First-principles data

According to GGA-PBE, tetragonal Pt5GaP (P4/mmm) has a density of states within about 0.2 eV of the Fermi level of 0.161 states/eV per atom. At the GGA-PBE level, monoclinic BaCaTi2O6 (Pm) shows a calculated smallest direct gap of 2.341 eV. According to MACE-MPA-0 (machine-learned potential), monoclinic ordered Hf0.5Zr0.5O2 (C2/m) (+1% isotropic strain within the (010) plane) has a volume of 11.3 Å³ per atom. At the GGA-PBEsol level, Cu2InGaO4 (P-3m1) (remark: doubtful) shows a hole mass (harmonic mean over directions) of 2.908 m_e. According to HSE06@PBE, anatase-type ZrO2 (-1% uniaxial deformation along [001]) has a calculated band gap of 5.84 eV. Measurements on unstrained ZrO2 (phase not stated) find a band gap of 5.6 eV (nominal reported gap). At the GGA-PBEsol level, orthorhombic TaMoN2 (Imm2) shows a formation energy of -0.98 eV per atom. At the GGA-PBE level, tetragonal ZrGeO4 (I-4m2) shows a mean electron effective mass of 0.61 electron masses. According to GGA-PBE, orthorhombic NbWTi2O8 (Imm2) (under uniaxial strain of +2% in the [010] direction, other dimensions fixed) has a mean distance to the nearest neighbour of 1.995 Å, a shortest distance from Ti to its first shell of neighbours of 1.981 Å and a longest distance from Ti to its first shell of neighbours of 2.084 Å. According to PET-OMAD-S+D3(BJ) (machine-learned potential), wurtzite AlN has a shear modulus (Hill average) of 118.8 GPa, a Young's modulus (Hill average) of 298.1 GPa, an elastic constant C11 of 383.1 GPa, an elastic constant C12 of 139.2 GPa, an elastic constant C13 of 102.2 GPa and an elastic constant C33 of 370.4 GPa. In the lab, AlN (P63mc) shows a shear modulus of 131 GPa (ceramic, average over several tests, plate impact tests), a Young's modulus of 345 GPa (bulk value), a C11 of 410 GPa (wurtzite, 300 K), a C12 of 149 GPa (wurtzite, 298 K), a C13 of 99 GPa (wurtzite, 298 K) and a C33 of 390 GPa. According to GGA-PBEsol, orthorhombic Y3In4AlN8 (C222) (+4.5% uniaxial deformation along [100]) has a lattice constant a of 6.937 Å, a lattice constant b of 9.049 Å, a lattice constant c of 6.661 Å, a density of 6.870 g/cm³, a mean distance to the nearest neighbour of 2.210 Å and a shortest distance from Al to its first shell of neighbours of 2.044 Å. At the GGA-PBE level, tetragonal GaIn2PAs2 (I-4m2) shows a lattice constant a of 4.216 Å, a lattice constant c of 17.94 Å, a density of 5.002 g/cm³ and a mean distance to the nearest neighbour of 2.551 Å. According to DFT-LDA, orthorhombic AuAg2Pd3 (Amm2) has a density of states within about 0.2 eV of the Fermi level of 0.482 states/eV per atom. According to GGA-PBEsol, monoclinic FeNiO2 (C2/m) has a volume of 9.1 Å³ per atom. At the optB88-vdW level, trigonal Nb2SSe2Te (P3m1) (-0.5% isotropic strain within the (0001) plane) shows a calculated band gap of 0.00 eV. According to r²SCAN, Hf2Zr2C3N (R-3m) has a formation energy of -1.38 eV per atom. According to GGA-PBEsol, WMo5N6 (C2/m) (+2% uniaxial strain along [001]) has a density of states within about 0.4 eV of the Fermi level of 0.481 states/eV per atom, an energy relative to the unstrained cell of 8.260 meV/atom and a uniaxial stress, positive in tension of 13.65 GPa.